Computed values

Formula; Case; Theory; Remark; Minimum resonant phonon-scattering frequency, sharp or broad, from the phase shifts δ(ω) [THz]
4H-SiC; erbium on the carbon site, 4H, C k site, +3 charge state, off-center Er, resembling a vacancy–interstitial pair; PBEsol (partly with r2SCAN force constants) + T-matrix; "not checked against measurements; the defect's scattering is probably a little low; a charged defect's resonance can depend on the cell's size; from a small supercell, whose images affect the defect strongly; sensitive to a small gap between the defect's levels"; 2.5